Computed values

formula; space group; theory; result
Ag2 Ge1 Se4 Sn1; Pmn2_1, #31; r²SCAN+rVV10; "average partial charge on silver by Bader partitioning 0.34 e; average partial charge on tin by Bader partitioning 0.96 e; average partial charge on germanium by Bader partitioning 1.00 e; average partial charge on selenium by Bader partitioning -0.66 e"
C20H26N4O6; P-1, #2; r²SCAN+rVV10; "average partial charge on carbon by Bader partitioning 0.43 e; average partial charge on hydrogen by Bader partitioning 0.16 e; average partial charge on oxygen by Bader partitioning -1.25 e; average partial charge on nitrogen by Bader partitioning -1.34 e"
In1 Sb3 Se6; P2_1/m, #11; r²SCAN+rVV10; "average partial charge on indium by Bader partitioning 1.21 e; average partial charge on antimony by Bader partitioning 0.99 e; average partial charge on selenium by Bader partitioning -0.69 e"
Li2 P2 Se6; C2/m, #12; DFT-r2SCAN; "average partial charge on lithium by Bader partitioning 0.90 e; average partial charge on phosphorus by Bader partitioning 0.50 e; average partial charge on selenium by Bader partitioning -0.47 e"
C1 Ga1 Y3; Imma, #74; DFT-r2SCAN; "average partial charge on yttrium by Bader partitioning 1.60 e; average partial charge on gallium by Bader partitioning -2.40 e; average partial charge on carbon by Bader partitioning -2.41 e"
La6Ir3Au; P21/m; DFT-r2SCAN; "average partial charge on lanthanum by Bader partitioning 1.29 e; average partial charge on iridium by Bader partitioning -2.06 e; average partial charge on gold by Bader partitioning -1.57 e"
Co2 La4 Sn1; Cc, #9; DFT-r2SCAN; "average partial charge on lanthanum by Bader partitioning 1.02 e; average partial charge on cobalt by Bader partitioning -1.35 e; average partial charge on tin by Bader partitioning -1.39 e"
ε-magnesium hydroxyphosphate; -; DFT-r2SCAN; "average partial charge on magnesium by Bader partitioning 1.77 e; average partial charge on hydrogen by Bader partitioning 0.56 e; average partial charge on phosphorus by Bader partitioning 3.90 e; average partial charge on oxygen by Bader partitioning -1.60 e"
F6 Pb1 Rb2 Zn1; Fm-3m, #225; DFT-r2SCAN; "average partial charge on rubidium by Bader partitioning 0.91 e; average partial charge on lead by Bader partitioning 1.58 e; average partial charge on zinc by Bader partitioning 1.51 e; average partial charge on fluorine by Bader partitioning -0.82 e"
Cs2Cu2USe4; C2/m; r²SCAN+rVV10; "average partial charge on cesium by Bader partitioning 0.77 e; average partial charge on copper by Bader partitioning 0.37 e; average partial charge on uranium by Bader partitioning 1.93 e; average partial charge on selenium by Bader partitioning -1.05 e"
C3H8AgN5O2; P21; r²SCAN+rVV10; "average partial charge on silver by Bader partitioning 0.54 e; average partial charge on carbon by Bader partitioning 1.04 e; average partial charge on oxygen by Bader partitioning -0.96 e; average partial charge on nitrogen by Bader partitioning -1.07 e; average partial charge on hydrogen by Bader partitioning 0.45 e"
P2 Se6 Zr1; R3, #146; r²SCAN+rVV10; "average partial charge on zirconium by Bader partitioning 2.01 e; average partial charge on phosphorus by Bader partitioning 0.43 e; average partial charge on selenium by Bader partitioning -0.48 e"